Computed values

Within r²SCAN, Cd3InNi2O6 (#12) is found to have a polarization-dependent reflectance difference (555 nm) of 1 points.

HfN4Sc3 (#221) was studied in r²SCAN, where its polarization-dependent reflectance difference (555 nm) equals 0 points.

NO2Ti2 (#12) (wavelength: 555, thickness: 200) was studied in GGA-PBEsol, where its polarization-dependent reflectance difference (555 nm) equals 28 points.

Within r²SCAN, C2Cl2Zr3 (#164) is found to have a polarization-dependent reflectance difference (555 nm) of 5 points.